According to r2SCAN, half-Heusler IrTiAs has a hole effective mass (harmonic mean over directions) of 0.399 mₑ.
At the LDA level, a (100)-cut slab of PdMgSr (≈8 Å thick, Pd → Si substitution at the outermost Pd sites) shows a near-Fermi-level density of states (DOS, window half-width ≈ 0.2 eV) of 0.591 states/eV per atom.
At the r2SCAN level, Co incorporated on the Ir sublattice (next to 4 Ir and 4 Ni) in Ni5Ir5La2 in No. 47 (1 out of 10) shows a near-Fermi-level density of states (DOS, window half-width ≈ 0.4 eV) of 0.945 states/eV per atom.
At the EAM (force field) level, Fe2Pd6Ag in C2/m shows a volume of 14 Å^3/atom.
At the PBEsol level, SnGe3S2TeSe in Cm shows a density ρ of 5.551 g cm⁻³, an avg. NN distance rNN of 2.667 angstrom, a cell length a of 26.87 angstrom, a b of 3.969 angstrom, a unit cell dimension c of 6.842 angstrom and a β (conventional cell) of 95.18 degrees.
According to PET-OMat-S (machine-learned potential), Hg6As3PCl4 in No. 1 (remark: doubtful: it includes the strain energy of another functional's geometry) has a ΔH_mix relative to Hg3As2Cl2 (P-1) and Hg3P2Cl2 (P-1) of 2.243 meV/atom.
According to r2SCAN, L12 Rh3Ta has a near-Fermi-level density of states (DOS, window half-width ≈ 0.4 eV) of 0.559 states/eV per atom.
At the RS-DDH level, Bi substituting for Sn in Ca6SnO8 in Fm-3m (1 in 4) shows a calculated largest energy gap near the Fermi level of 2.057 eV, a calculated E_LUMO − E_HOMO of 1.987 eV, a total spin magnetic moment of the cell of 1 μ_B and a maximum local spin moment of 0.170 μ_B.